First-principles data

compound & symmetry & system & theory & remark & result \\
\hline
Mg-Pd-Au-Zn compound Mg$_2$Pd$_3$AuZn$_{10}$ & Cm & - & PET-MAD-S 1.6 (machine-learned potential) & - & v$_t$ (polycrystal) 1.926 km s⁻¹; Θ$_D$ (elastic) 259.6 K \\
palladium zirconium tungsten selenide (PdZrWSe$_6$) & - & two-dimensional crystal & hybrid DFT (HSE06) & - & average DOS within approximately ±0.4 eV of the Fermi level 0.170 states/eV per atom \\
(001) rock-salt SrPo surface & - & thickness t = 10.1 Å & mTASK & - & ionization energy 4.4 eV \\
hafnium ruthenium silicide (HfRuSi) & Pnma & - & BLYP & - & average DOS within approximately ±0.4 eV of the Fermi level 0.460 states/eV per atom \\
lead titanium tin oxide (Pb$_2$TiSnO$_6$) & P4/mmm & - & GAM & - & c$_{44}$ 87.46 GPa; frequency of the highest optical mode at Γ in the computed cell 708.2 cm-1; ν (Hill average) 0.273; v$_L$ (polycrystal) 5.533 km s⁻¹; v$_t$ (polycrystal) 3.092 km s⁻¹; Θ$_D$ (elastic) 430.1 K \\
mercury zinc sulfide (HgZn$_2$S$_3$) & Pmm2 & - & DFT (LDA) & doubtful: it includes the strain energy of another functional's geometry & heat of formation -0.6 eV atom⁻¹ \\
In3Au3PdSn2 & P3m1 & As substituting for Sn (10-fold site), 1 in 8 & r²SCAN+SOC & - & average DOS within approximately ±0.4 eV of the Fermi level 0.352 states/eV per atom \\
SrMg5P4 & P-3m1 & - & r²SCAN-L & - & calculated widest gap in the density of states around E$_F$ 1.561 eV; calculated HOMO-LUMO energy gap ΔE$_{HL}$ 1.561 eV \\
strontium uranium copper sulfide (Sr$_2$UCu$_2$S$_5$) & C2/m & $\mathrm{V_{Sr}}^{0}$ center, cell size N$_{atoms}$ = 30 & hybrid DFT (HSE06) & - & calculated widest gap in the density of states around E$_F$ 0.527 eV; calculated HOMO-LUMO energy gap ΔE$_{HL}$ 0.527 eV; M$_{tot}$ per cell 4 μ_B; largest atomic spin magnetic moment 1.704 μ_B \\
Mg-Sc-Pt-Cu compound MgScPtCu & F$\bar{4}$3m & $\mathrm{Pt_{Mg}}^{0}$ center, cell size N$_{atoms}$ = 32 & r²SCAN+D3(BJ) & - & average DOS within approximately ±0.4 eV of the Fermi level 0.518 states/eV per atom \\
Y-Ir-Zn compound YIrZn & Cmcm & - & DFT (r2SCAN) & - & unit cell dimension a 4.126 Å; b lattice parameter 9.894 Å; lattice constant c 5.541 Å; D$_{calc}$ 10.18 g/cm^3; average nearest-neighbor distance ⟨d$_{NN}$⟩ 2.709 Å; closest atom–atom distance 2.624 Å \\
Co-Zn compound Co$_3$Zn & P4/mmm & (110) facet, thickness t = 3.6 Å & DFT (r2SCAN) & - & surface energy 2.0 J m⁻² \\
Fe-Co-Ni compound Fe$_{12}$CoNi$_3$ & Pm$\bar{3}$m & - & DFT (PBEsol) & - & average DOS within approximately ±0.4 eV of the Fermi level 1.025 states/eV per atom; spin polarization around the Fermi energy -42.31 %; largest atomic spin magnetic moment 2.611 μ_B; E$_{MAE}$ (easy axis > 0) 0.000 meV/atom; E$_{MCA}$/V (easy axis positive) 0.000 MJ/m³; element-resolved orbital moment for the most magnetic element 0.045 μ_B \\
hafnium titanium telluride (HfTi$_2$Te$_6$) & P$\bar{3}$1m & - & PBEsol+DMFT & - & largest screened d-shell local moment in the paramagnetic phase 0.116 μ_B; max. instantaneous d moment 1.533 μ_B; quasiparticle mass enhancement factor m*/m$_b$ 1.128 \\
Ca-La-Cu-Ga compound CaLaCuGa & F$\bar{4}$3m & (110) facet, thickness t = 7.7 Å & DFT (PBEsol) & - & workfunction 3.3 eV \\
strontium gold arsenide (SrAuAs) & I4$_1$md & - & MACE-MPA-0 (machine-learned potential) & - & average volume per atom 26 Å³/atom \\